strontium hydride (SrH2), (001) surface slab, ~14 Å thick by hybrid DFT (HSE06) => calculated electronic band gap 3.84 eV
lithium indium titanium oxide (LiInTi2O6) (R3) by BLYP => calculated maximum bandgap in the neighbourhood of the Fermi energy 3.416 eV, calculated energy of the lowest unoccupied state relative to the highest occupied state 3.416 eV
ordered Ta0.5Nb0.5 (Cmmm) by DFT-PBEsol => mean atomic volume 17.6 Å³/atom
MgCdZn2Te4 (Cm), (010) surface, 9.0 Å film by WC => E_vac − E_CBM 3.67 eV
β-Y2Si2O7 (C2/m), (110) facet, 5.4 Å thick by vdW-DF-cx => E_vac − E_CBM 2.19 eV
TiNa4P2O9 (Cmme), Cd substituting for Na (site 1 of 3), 1 out of 8 by DFT-PBEsol (remark: doubtful) => net spin magnetic moment per cell 0.926 μB, highest spin magnetic moment among all atomic sites 0.312 μB
ScLaSi2O7 (C2), N substituting for O (site 3 of 4), 7.14% N doping by mBJ (remark: doubtful) => calculated maximum bandgap in the neighbourhood of the Fermi energy 3.725 eV
nickel oxide (NiO) (R-3m) by DFT-PBEsol => highest spin magnetic moment among all atomic sites 1.261 μB [observed: ordered moment = 2 μB (rhombohedral, for Ni, neutron diffraction)]
TaMo (Cmmm), (100) surface, 11.2 Å film by DFT-PBE => mean density of states in a window of roughly ±0.2 eV centred on EF 1.159 states/eV per atom
zinc-blende BP (F-43m), (110) surface, 8.0 Å film by PET-MAD-S 1.6 (machine-learned potential) => E_surf 2.14 J/m²
full-Heusler AlFeCo2, (110) facet, 8.0 Å thick by DFT-PBE => mean density of states in a window of roughly ±0.2 eV centred on EF 0.700 states/eV per atom, spin polarization near the Fermi level -21.50 %, highest spin magnetic moment among all atomic sites 2.719 μB
Ga6N5P (Cm), C substituting for N (site 3 of 5), 1 in 10 by AM05 (remark: doubtful: it includes the strain energy of another functional's geometry) => ΔE_sub 2.33 eV
ordered AlAs0.5Sb0.5 (C222), neutral Sb-on-As antisite (site 2 of 2), 24-atom supercell by DFT-PBEsol => average displacement of first-nearest-neighbor atoms away from the defect site 0.136 Å, maximum atomic displacement in the host lattice 0.141 Å
GeS, Al substituting for Ge in a sheet, 1 out of 16 by PBEsol+D3 => work function 3.83 eV
intermetallic NiCu2Al (R-3m), (11-20) facet, 7.8 Å thick by DFT (r2SCAN) => work function 4.45 eV
L12 NiFe3 (Pm-3m) by DFT-PBEsol (remark: doubtful) => net magnetic moment μ 1.50 μB per atom